Calculated properties

We ran HSE06 (relaxed in HSE06) + transition-state theory with r²SCAN prefactors on H interstitial in 2:1:1 (In:Ga:Zn) amorphous In-Ga-Zn oxide (remark: a learned potential made the glass; the activation energy is too high, to judge by measurements) and found that its standard deviation over samples of the activation energy of the defect's diffusivity (charge +1, 100 to 400 °C) is 0.19 eV.
When interstitial H in amorphous In-Ge oxide (In:Ge = 5:1) is calculated with HISS + transition-state theory with r²SCAN prefactors (remark: a learned potential made the glass; the activation energy is too high, to judge by measurements on In-Ga-Zn oxides), the standard deviation over samples of the activation energy of the defect's diffusivity (charge +1, 100 to 400 °C) is 0.20 eV.